DFT results

* CuPtW in P4/nmm, No. 129, neutral H(i) defect, 54-atom cell: HSE06 hybrid DFT average DOS within approximately ±0.4 eV of the Fermi level 0.265 states/eV per atom
* InPd14Mg in P4/mmm, No. 123, neutral In(Pd) defect (site 4 of 5), 32-atom cell, from the pure elements: DFT-LDA (remark: doubtful: it includes the strain energy of another functional's geometry) energy of formation -0.97 eV
* NaN3(10-10) surface in R-3m, No. 166, 7.4 Å film: rMS-RPBEl conduction band minimum below the vacuum level 2.32 eV
* La2PTe in R3m, (11-20) surface, 12.7 Å film: r²SCAN+SOC average DOS within approximately ±0.2 eV of the Fermi level 0.512 states/eV per atom
* NiPdCaP2(100) surface in I-4m2, No. 119, 6.0 Å film: r2SCAN meta-GGA E_vac − EF 3.92 eV
* Zn2ZrSc(110) surface in P4/mmm, No. 123, 11.5 Å film: SCAN+rVV10 computed band gap Eg 0.00 eV
* Mg14InBi in P4/mmm, neutral Bi-on-Mg antisite (site 3 of 5), 32-atom cell, from the pure elements: HSE06 hybrid DFT (remark: doubtful: it includes the strain energy of another functional's geometry) energy of formation 0.24 eV
* PtCuAl3 in P3m1, (11-20) surface, 4.2 Å film: DFT (PBEsol) average DOS within approximately ±0.2 eV of the Fermi level 0.385 states/eV per atom
* Ni5AgTe8 in I-4m2, No. 119, neutral Va(Ni) defect (4-fold site), 28-atom cell, from the pure elements: HSE06 hybrid DFT (remark: doubtful: it includes the strain energy of another functional's geometry) energy of formation 0.06 eV
* Cs4TlCl5 in I4, (110) surface, 15.1 Å film: MACE-MPA-0 (machine-learned potential) surface energy γ 0.21 J/m2
* BaIn4Ge2 in P42/mnm, As substituting for Ge, 1 in 8: DFT (PBEsol) average DOS within approximately ±0.4 eV of the Fermi level 0.470 states/eV per atom
* ZnSnS2, In(Zn) defect in a sheet, 1 in 8: DFT (PBEsol) (remark: doubtful) valence band maximum below the vacuum level 4.94 eV